| Crystal | Symmetry | Functional | Atomic volume [Å³/atom] |
|---|---|---|---|
| triclinic Cu2HgSnS2Se2 | P1 | r2SCAN | 23.0 |